DFT results

Calculations on rhombohedral Ir3Cu (space group #166) with r2SCAN meta-GGA yield a modulus of rigidity of 167 GPa, a Young's modulus E of 425 GPa, a negative ratio of transverse to axial strain of 0.27, a ρ of 19.4 g cm⁻³, a bulk modulus of elasticity of 311 GPa and a universal anisotropy of 0.53.
Calculations on monoclinic Mg2Cu2Al3 (space group #12) with r2SCAN meta-GGA yield a modulus of rigidity of 50.9 GPa, a Young's modulus E of 127 GPa, a negative ratio of transverse to axial strain of 0.25, a ρ of 3.75 g cm⁻³, a bulk modulus of elasticity of 82.8 GPa and a universal anisotropy of 0.63.
Calculations on Ni2SnTe2 (space group P63/mmc) with r2SCAN+rVV10 yield a modulus of rigidity of 26.6 GPa, a Young's modulus E of 69.2 GPa, a negative ratio of transverse to axial strain of 0.30, a ρ of 7.90 g cm⁻³, a bulk modulus of elasticity of 49.9 GPa and a universal anisotropy of 0.76.
Calculations on trigonal TiFe3Si2 (space group #164) with r2SCAN meta-GGA yield a modulus of rigidity of 169 GPa, a Young's modulus E of 416 GPa, a negative ratio of transverse to axial strain of 0.23, a ρ of 6.91 g cm⁻³, a bulk modulus of elasticity of 258 GPa and a universal anisotropy of 0.02.
With r2SCAN meta-GGA, we obtain for monoclinic Mg8In2Sn (space group #12) a modulus of rigidity of 20.0 GPa, a Young's modulus E of 52.3 GPa, a negative ratio of transverse to axial strain of 0.31, a ρ of 3.64 g cm⁻³, a bulk modulus of elasticity of 45.0 GPa and a universal anisotropy of 0.17.
With r2SCAN+rVV10, we obtain for monoclinic TeSe5 (space group #5) a modulus of rigidity of 12.2 GPa, a Young's modulus E of 30.8 GPa, a negative ratio of transverse to axial strain of 0.26, a ρ of 5.18 g cm⁻³, a bulk modulus of elasticity of 16.2 GPa and a universal anisotropy of 6.7.
Calculations on orthorhombic Cu3SiS4 (space group #31) with r2SCAN meta-GGA yield a modulus of rigidity of 33.9 GPa, a Young's modulus E of 90.1 GPa, a negative ratio of transverse to axial strain of 0.33, a ρ of 4.14 g cm⁻³, a bulk modulus of elasticity of 88.5 GPa and a universal anisotropy of 0.39.
With r2SCAN meta-GGA, we obtain for cubic Ti2MoNi (space group #225) a modulus of rigidity of 83.4 GPa, a Young's modulus E of 217 GPa, a negative ratio of transverse to axial strain of 0.30, a ρ of 7.24 g cm⁻³, a bulk modulus of elasticity of 179 GPa and a universal anisotropy of 0.14.
Calculations on trigonal InGaIrO6 (space group #163) with r2SCAN meta-GGA yield a modulus of rigidity of 76.3 GPa, a Young's modulus E of 200 GPa, a negative ratio of transverse to axial strain of 0.31, a ρ of 7.72 g cm⁻³, a bulk modulus of elasticity of 170 GPa and a universal anisotropy of 0.23.
Calculations on orthorhombic YbPtIn2 (space group #63) with r2SCAN meta-GGA yield a modulus of rigidity of 32.9 GPa, a Young's modulus E of 87.3 GPa, a negative ratio of transverse to axial strain of 0.33, a ρ of 11.1 g cm⁻³, a bulk modulus of elasticity of 84.3 GPa and a universal anisotropy of 0.92.
Calculations on orthorhombic Ga2Al2Sb2O9 (space group #55) with r2SCAN meta-GGA yield a modulus of rigidity of 69.7 GPa, a Young's modulus E of 175 GPa, a negative ratio of transverse to axial strain of 0.26, a ρ of 5.30 g cm⁻³, a bulk modulus of elasticity of 119 GPa and a universal anisotropy of 0.39.
Calculations on trigonal Mn2Ni4Zn3 (space group #164) with r2SCAN meta-GGA yield a modulus of rigidity of 58.6 GPa, a Young's modulus E of 156 GPa, a negative ratio of transverse to axial strain of 0.33, a ρ of 8.29 g cm⁻³, a bulk modulus of elasticity of 152 GPa and a universal anisotropy of 5.9.
With r2SCAN meta-GGA, we obtain for ZrZn2Ga3 (space group Cmmm) a modulus of rigidity of 55.3 GPa, a Young's modulus E of 140 GPa, a negative ratio of transverse to axial strain of 0.27, a ρ of 7.36 g cm⁻³, a bulk modulus of elasticity of 101 GPa and a universal anisotropy of 0.10.
With r2SCAN meta-GGA, we obtain for monoclinic La2NiIr (space group #11) a modulus of rigidity of 20.8 GPa, a Young's modulus E of 56.8 GPa, a negative ratio of transverse to axial strain of 0.37, a ρ of 9.36 g cm⁻³, a bulk modulus of elasticity of 70.1 GPa and a universal anisotropy of 0.60.
Calculations on tetragonal Sc2Pd9Ag (space group #123) with r2SCAN meta-GGA yield a modulus of rigidity of 51.5 GPa, a Young's modulus E of 139 GPa, a negative ratio of transverse to axial strain of 0.35, a ρ of 10.2 g cm⁻³, a bulk modulus of elasticity of 158 GPa and a universal anisotropy of 1.5.
With r2SCAN meta-GGA, we obtain for tetragonal Mg3IrPd2 (space group #123) a modulus of rigidity of 51.4 GPa, a Young's modulus E of 135 GPa, a negative ratio of transverse to axial strain of 0.31, a ρ of 8.64 g cm⁻³, a bulk modulus of elasticity of 120 GPa and a universal anisotropy of 1.3.